Simulation summary

Crystal; Symmetry; Case; Theory; Remark; Result
monoclinic CuAl; C2/m; nitrogen at an interstitial site complexed with a vacancy on the copper sublattice, vacant Cu 2a site, cell choice with β = 125°; LAK + defect scattering theory; not checked against measurements; average residual resistivity per at.% over crystal directions, dilute limit 26.4 μΩ cm per at.%
orthorhombic TiSi (titanium monosilicide); Pnma; P on Si's site near Si on Ti's site; PBEsol + defect scattering theory; "not checked against measurements; only the initial slope, as a whole at.% may add far less"; average residual resistivity per at.% over crystal directions, dilute limit 67.2 μΩ cm per at.%
monoclinic AuAl; P21/m; C at a vacancy of Au near Au on Al's site, replacing one 2e Al atom whose nearest neighbor is Au at 2.59 Å, cell with β = 92°; LAK + defect scattering theory; "not checked against measurements; less reliable, as a host atom has left its site; may depend on the cell's size"; average residual resistivity per at.% over crystal directions, dilute limit 44.2 μΩ cm per at.%
cubic Nb3Al (triniobium aluminide); Pm-3n; O at a vacancy of Nb near Nb on Al's site; LAK + defect scattering theory; "not checked against measurements; the lattice has imaginary phonons in one or more functionals; may not be converged with the cell's size; may depend on the cell's size"; dilute-limit defect resistivity per at.% 59.5 μΩ cm per at.%
tetragonal Al3Ti (titanium trialuminide); I4/mmm; hydrogen at an interstitial site complexed with a vacancy on the titanium sublattice, TiAl3 prototype, Pearson symbol tI8; r2SCAN + defect scattering theory; not checked against measurements; "average residual resistivity per at.% over crystal directions, dilute limit 39.1 μΩ cm per at.%; dilute-limit defect resistivity per at.% for current along a 34.9 μΩ cm per at.%; dilute-limit defect resistivity per at.% for current along c 47.5 μΩ cm per at.%"
cubic NiSi2 (nickel disilicide); Fm-3m; titanium at an interstitial site complexed with a vacancy on the nickel sublattice, in a hole beside the vacant site; RPBE + defect scattering theory; "not checked against measurements; the real crystal may never be dilute in its defects"; dilute-limit defect resistivity per at.% 19.5 μΩ cm per at.%
cubic Au (gold); Fm-3m; boron at an interstitial site complexed with a vacancy; LAK + defect scattering theory; another form has nearly the same energy; dilute-limit defect resistivity per at.% 6.58 μΩ cm per at.%
Al2Ca; Fd-3m; interstitial N next to a vacancy of Al, in a hole beside the vacant site; PBEsol + defect scattering theory; "not checked against measurements; another form may be the real one; another form has nearly the same energy"; dilute-limit defect resistivity per at.% 26.3 μΩ cm per at.%
tetragonal Al3V (vanadium trialuminide); I4/mmm; nitrogen at an interstitial site complexed with a vacancy on the aluminum sublattice, Al(2b) vacancy in the D0₂₂ phase; RPBE + defect scattering theory; "not checked against measurements; only the initial slope, as a whole at.% may add far less; may not be converged with the cell's size"; average residual resistivity per at.% over crystal directions, dilute limit 66.4 μΩ cm per at.%
tetragonal Al4Ca; I4/mmm; reconfigured defect derived from C substituting for Al, relaxed from a start on the 4d Al site; LAK + defect scattering theory; "not checked against measurements; a host atom left its site as it relaxed; may depend on the cell's size"; average residual resistivity per at.% over crystal directions, dilute limit 73.4 μΩ cm per at.%
monoclinic Al8Mo3; C2/m; oxygen at an interstitial site complexed with a vacancy on the aluminum sublattice, V_Al(4i) whose nearest Al neighbor lies at 2.68 Å, β = 101°; PBEsol + defect scattering theory; "not checked against measurements; only the initial slope, as a whole at.% may add far less; may not be converged with the cell's size"; average residual resistivity per at.% over crystal directions, dilute limit 1840 μΩ cm per at.%
Al2Ti; Cmmm; interstitial O next to a vacancy of Al, vacancy on the 2b Al site, with the a axis shorter than b; r2SCAN + defect scattering theory; not checked against measurements; "average residual resistivity per at.% over crystal directions, dilute limit 31.7 μΩ cm per at.%; dilute-limit defect resistivity per at.% for current along a 21.1 μΩ cm per at.%; specific residual resistivity along the b axis (dilute limit) 29.4 μΩ cm per at.%; dilute-limit defect resistivity per at.% for current along c 44.6 μΩ cm per at.%"
tetragonal CuAl2 (copper dialuminide); I4/mcm; Cl at a vacancy of Al near Al on Cu's site; r2SCAN + defect scattering theory; not checked against measurements; "average residual resistivity per at.% over crystal directions, dilute limit 15.0 μΩ cm per at.%; dilute-limit defect resistivity per at.% for current along a 15.9 μΩ cm per at.%; dilute-limit defect resistivity per at.% for current along c 13.1 μΩ cm per at.%"
tetragonal W5Si3 (pentatungsten trisilicide); I4/mcm; O at a vacancy of W near W on Si's site, replacing one 8h Si atom; LAK + defect scattering theory; "not checked against measurements; spin-orbit coupling would change it"; average residual resistivity per at.% over crystal directions, dilute limit 98.6 μΩ cm per at.%
Al3Nb; I4/mmm; interstitial N next to a vacancy of Nb, D022 structure; LAK + defect scattering theory; "not checked against measurements; only the initial slope, as a whole at.% may add far less"; average residual resistivity per at.% over crystal directions, dilute limit 154 μΩ cm per at.%
cubic IrAl; Pm-3m; N at a vacancy of Ir near Ir on Al's site; r2SCAN + defect scattering theory; "not checked against measurements; spin-orbit coupling would change it"; dilute-limit defect resistivity per at.% 118 μΩ cm per at.%